Within r2SCAN+U, TlNpSn₂I₈ in No. 10 is found to have a VBM offset between the two spin channels of 0.15 eV and a CBM offset between the two spin channels of 0.18 eV.
Within r2SCAN+U, Ti2V(PO4)3 in R-3c is found to have a VBM offset between the two spin channels of 0.57 eV and a CBM offset between the two spin channels of 1.24 eV.
Within r2SCAN+U, LiNiScF6 in P42nm is found to have a VBM offset between the two spin channels of 0.20 eV and a CBM offset between the two spin channels of 0.80 eV.
Within r2SCAN+U+rVV10, Rb₃Na₃CrBr₈ in No. 12 is found to have a VBM offset between the two spin channels of 1.68 eV and a CBM offset between the two spin channels of 1.62 eV.
Within r2SCAN+U, MnFe₂(PO₄)₃ in No. 15 is found to have a VBM offset between the two spin channels of 0.17 eV and a CBM offset between the two spin channels of 1.71 eV.
FeTi3V2(PO4)6 in R3 was studied in r2SCAN+U, where its VBM offset between the two spin channels equals 0.36 eV and its CBM offset between the two spin channels equals 0.13 eV.
Within r²SCAN, Na₂Ba₄Tc₂O₁₁ in No. 38 is found to have a VBM offset between the two spin channels of 1.68 eV and a CBM offset between the two spin channels of 0.36 eV.
Within r2SCAN+U, KSrFeAmO₆ in No. 216 is found to have a VBM offset between the two spin channels of 0.49 eV and a CBM offset between the two spin channels of 1.56 eV.
Within r2SCAN+U, Cu₃Mn(PO₄)₄ in No. 6 is found to have a VBM offset between the two spin channels of 0.07 eV and a CBM offset between the two spin channels of 0.04 eV.
Within r²SCAN, AlCrSe₃ in No. 62 is found to have a VBM offset between the two spin channels of 0.08 eV and a CBM offset between the two spin channels of 0.73 eV.
Rb3LiPu2O6 in C2/m was studied in r2SCAN+U, where its VBM offset between the two spin channels equals 1.54 eV and its CBM offset between the two spin channels equals 1.18 eV.
Within r²SCAN, MgIrF₆ in No. 148 is found to have a VBM offset between the two spin channels of 0.29 eV and a CBM offset between the two spin channels of 2.61 eV.
Within r²SCAN, Ta8O13(SO4)8 in R-3 is found to have a VBM offset between the two spin channels of 1.35 eV and a CBM offset between the two spin channels of 0.00 eV.
Within r2SCAN+U, CaMg₁₄CrO₁₆ in No. 47 is found to have a VBM offset between the two spin channels of 4.04 eV and a CBM offset between the two spin channels of 0.33 eV.
Na3YPu2S6 in C2/m was studied in r²SCAN, where its VBM offset between the two spin channels equals 1.74 eV and its CBM offset between the two spin channels equals 0.89 eV.
MnSO4·5H2O in P-1 was studied in r2SCAN+U+rVV10, where its VBM offset between the two spin channels equals 1.85 eV and its CBM offset between the two spin channels equals 0.23 eV.
Gd₂V₂O₇ in No. 227 was studied in r2SCAN+U, where its VBM offset between the two spin channels equals 1.25 eV and its CBM offset between the two spin channels equals 1.03 eV.
K₂BaNpF₈ in No. 119 was studied in r2SCAN+U, where its VBM offset between the two spin channels equals 1.97 eV and its CBM offset between the two spin channels equals 1.00 eV.
Within r2SCAN+U, RbNp(SO₄)₂ in No. 14 is found to have a VBM offset between the two spin channels of 2.40 eV and a CBM offset between the two spin channels of 0.83 eV.
CsBiVI₆ in No. 149 was studied in r2SCAN+U+rVV10, where its VBM offset between the two spin channels equals 0.80 eV and its CBM offset between the two spin channels equals 0.01 eV.
Cs₂LiMo₃F₁₂ in No. 166 was studied in r2SCAN+U, where its VBM offset between the two spin channels equals 2.68 eV and its CBM offset between the two spin channels equals 0.02 eV.
Fe3O2F4 in C2 was studied in r2SCAN+U, where its VBM offset between the two spin channels equals 1.21 eV and its CBM offset between the two spin channels equals 0.17 eV.
LiNpO₂(AsO₄) in No. 2 was studied in r2SCAN+U, where its VBM offset between the two spin channels equals 0.23 eV and its CBM offset between the two spin channels equals 0.40 eV.
Rb7EuFe6O2(PO4)8 in P-1 was studied in r2SCAN+U, where its VBM offset between the two spin channels equals 0.05 eV and its CBM offset between the two spin channels equals 2.08 eV.